[DFT-r2SCAN] Sc₂RuZn (Fm3̄m): interband ε2 at 0.5 eV = 47, interband ε2 at 0.75 eV = 48, interband ε2 at 1 eV = 23, interband ε2 at 1.25 eV = 18, interband ε2 at 1.5 eV = 15, interband ε2 at 2 eV = 14
[r2SCAN+rVV10] Nb₂NiTe₅ (Cmcm): interband ε2 at 3 eV = 8.9, interband ε2 at 5 eV = 7.5